beta-NaFeO2-type InLiSe2 by HSE06 hybrid DFT -> formation energy -1.0 eV/atom
CaLa2IrO6 [P21/c] by r²SCAN+rVV10 -> calculated band gap 0.3 eV
LiY2Cr3O6(CO3)2 [P-1] by r2SCAN meta-GGA -> bulk modulus 79 GPa
tetragonal TaYBa2O6 by an optimally tuned hybrid (PBE-based) -> tuned share of exact exchange at short range 24.8 %, spread of the Wannier function that it's tuned on 1.60 Å²